Calculated properties

According to r²SCAN, Sc8IrGa2 [C2/m] has a heat of formation of -0.50 eV atom⁻¹.

At the r2SCAN+rVV10 level, RbCsGeTe3 [C2/m, monoclinic] shows a heat of formation of -0.78 eV atom⁻¹.

At the r²SCAN level, Pt2Mg3Ba2 [C2/m, monoclinic] shows a heat of formation of -0.63 eV atom⁻¹.

At the r²SCAN level, CuPd4As2 [P4/mmm, tetragonal] shows a heat of formation of -0.23 eV atom⁻¹.

According to r2SCAN+U, WZnF6 [R-3, rhombohedral] has a heat of formation of -2.66 eV atom⁻¹.

According to r²SCAN, Ni3CuSe8 [C2/m, monoclinic] has a heat of formation of -0.24 eV atom⁻¹.

At the r²SCAN level, CsAlPH [P63mc] shows a heat of formation of -0.57 eV atom⁻¹.

According to r²SCAN, ZnCo2Sc5 [I4/mcm, tetragonal] has a heat of formation of -0.19 eV atom⁻¹.

According to r2SCAN+rVV10, InCa11Sb9 [Iba2, orthorhombic] has a heat of formation of -1.17 eV atom⁻¹.

At the r2SCAN+rVV10 level, BiNa2AsSe4 [P2/m, monoclinic] shows a heat of formation of -0.70 eV atom⁻¹.

According to r2SCAN+rVV10, V2TeSe3 [P-6m2, hexagonal] has a heat of formation of -0.72 eV atom⁻¹.

According to r2SCAN+U, strontium cobalt tungstate [C2/m, monoclinic] has a heat of formation of -2.63 eV atom⁻¹.

At the r²SCAN level, Pd8LaCa3 [R3m, rhombohedral] shows a heat of formation of -0.75 eV atom⁻¹.

According to r²SCAN, Mn3Cr4 [I4/mmm, tetragonal] has a heat of formation of 0.03 eV atom⁻¹.

According to r²SCAN, In4Au4Ba3 [Immm, orthorhombic] has a heat of formation of -0.68 eV atom⁻¹.

At the r²SCAN level, MnAg4Se4 [I-42m, tetragonal] shows a heat of formation of -0.23 eV atom⁻¹.